Calculated properties

With r2SCAN, we obtain for AlAgTeS (space group Cc) a powder d of 17.9 pm/V, a largest d with pump and harmonic polarised alike of 34.6 pm/V and a Miller ratio of 0.105 pm/V.

Calculations on strontium nickelate (space group P63mc) with r2SCAN yield a powder d of 1.82 pm/V, a largest d with pump and harmonic polarised alike of 2.17 pm/V and a Miller ratio of 0.018 pm/V.

With r2SCAN, we obtain for Zr4Sr3BaO12 (space group Pm) a powder d of 0.29 pm/V, a largest d with pump and harmonic polarised alike of 0.52 pm/V and a Miller ratio of 0.008 pm/V.

With r2SCAN, we obtain for ZnMgSe2 (space group P3m1) a powder d of 7.27 pm/V, a largest d with pump and harmonic polarised alike of 10.6 pm/V and a Miller ratio of 0.095 pm/V.

With r2SCAN, we obtain for MgAg2GeS4 (space group Pmn21) a powder d of 7.01 pm/V, a largest d with pump and harmonic polarised alike of 15.8 pm/V and a Miller ratio of 0.072 pm/V.

With r2SCAN, we obtain for sodium tetrahydroxyborate (space group P212121) a powder d of 0.10 pm/V, a largest d with pump and harmonic polarised alike of 0.13 pm/V and a Miller ratio of 0.047 pm/V.

When GaAs0.875P0.125 (alloy) is measured, the refractive index is 3.22 (polycrystal, at 2070 nm, 87 K, Se- or Te-doped, n~1e18 cm-3). With r2SCAN, we obtain for Ga8As7P (space group F-43m) a powder d of 81.6 pm/V, a largest d with pump and harmonic polarised alike of 112 pm/V, a refractive index of 3.356 and a Miller ratio of 0.076 pm/V.

With r2SCAN, we obtain for Zr2Se3S3 (space group Pm) a powder d of 22.1 pm/V, a largest d with pump and harmonic polarised alike of 52.6 pm/V and a Miller ratio of 0.067 pm/V.

With r2SCAN, we obtain for BaBr2F8 (space group I-4) a powder d of 0.54 pm/V, a largest d with pump and harmonic polarised alike of 0.74 pm/V and a Miller ratio of 0.152 pm/V.

With r2SCAN, we obtain for HfZnN2 (space group I-42d) a powder d of 20.0 pm/V, a largest d with pump and harmonic polarised alike of 27.4 pm/V and a Miller ratio of 0.137 pm/V.

Calculations on Al2Ag2Te3S (space group C2) with r2SCAN yield a powder d of 23.6 pm/V, a largest d with pump and harmonic polarised alike of 37.3 pm/V and a Miller ratio of 0.104 pm/V.

With r2SCAN, we obtain for Ca4OCl6 (space group P63mc) a powder d of 0.14 pm/V, a largest d with pump and harmonic polarised alike of 0.15 pm/V and a Miller ratio of 0.016 pm/V.

With r2SCAN, we obtain for HgZnS2 (space group P-4m2) a powder d of 32.6 pm/V, a largest d with pump and harmonic polarised alike of 44.5 pm/V and a Miller ratio of 0.144 pm/V.

Calculations on bismuth tungstate (space group Aea2) with r2SCAN yield a powder d of 7.23 pm/V, a largest d with pump and harmonic polarised alike of 9.86 pm/V and a Miller ratio of 0.071 pm/V.

Calculations on CaZn3O4 (space group Amm2) with r2SCAN yield a powder d of 3.63 pm/V, a largest d with pump and harmonic polarised alike of 5.90 pm/V and a Miller ratio of 0.114 pm/V.

Calculations on In2ZnTeSe3 (space group P1) with r2SCAN yield a powder d of 45.6 pm/V, a largest d with pump and harmonic polarised alike of 74.3 pm/V and a Miller ratio of 0.174 pm/V.